{"formula": "chalcopyrite GeSb2Zn", "sg": "I-42d, no. 122", "case": "-3% biaxial strain in the (001) plane", "xc": "DFT (r2SCAN)", "lowest optical phonon at the zone centre (negative if imaginary) [cm⁻¹]": 51.84}
{"formula": "F2Mn2OSr2Te2", "sg": "I4/mmm, no. 139", "case": "-1% uniaxial strain along [110]", "xc": "CHGNet 0.3.0 (machine-learned potential)", "lowest optical phonon at the zone centre (negative if imaginary) [cm⁻¹]": 16.21}
{"formula": "Cu2GeTe4Zn", "sg": "I-4, no. 82", "xc": "PET-OMat-S (machine-learned potential)", "lowest optical phonon at the zone centre (negative if imaginary) [cm⁻¹]": 52.98}
{"formula": "ordered Mg0.75Hg0.25S", "sg": "P-43m, no. 215", "xc": "PBEsol+D4", "lowest optical phonon at the zone centre (negative if imaginary) [cm⁻¹]": 52.34, "mean electronic relative permittivity": 5.145, "long-wavelength refractive index (mean over directions)": 2.268, "birefringence (extraordinary less ordinary index)": 0.000}